DFT results

We ran DFT (r2SCAN) on BaSbO3 in C2/m and found that its formation energy is -2.2 eV atom⁻¹. We ran r2SCAN+rVV10 on Sr6Bi3As in P21/c and found that its formation energy is -1.1 eV atom⁻¹. We ran r2SCAN+rVV10 on C₈H₂Cu₂N₁₂O in C2/c and found that its formation energy is 0.2 eV atom⁻¹. We ran r2SCAN+rVV10 on C₁₂H₈Cl₂O₉Pb₂S₂ in P1̄ and found that its formation energy is -0.6 eV atom⁻¹. We ran r2SCAN+rVV10 on RaGa2Se4 in Cccm and found that its formation energy is -1.2 eV atom⁻¹. When Mg₃Ru₂IrSn₃ in P6̄2m is calculated with DFT (r2SCAN), the formation energy is -0.2 eV atom⁻¹. We ran DFT (r2SCAN) on Li₄VO₄F in Cc and found that its formation energy is -2.6 eV atom⁻¹. We ran DFT (r2SCAN) on La₃Co₂Sn₄ in C2/m and found that its formation energy is -0.6 eV atom⁻¹.